rev-vdW-DF2 predicts that an adlayer of atomic F on Al-terminated D023-ZrAl₃(110) (surface cell area 1.47 nm²) has a work function at a coverage of 0.7 per nm² of 4.21 eV, a mean Bader charge per adsorbate at 0.7 per nm² of -0.98 e, a work function at a coverage of 2.0 per nm² of 4.26 eV and a mean Bader charge per adsorbate at 2.0 per nm² of -0.98 e.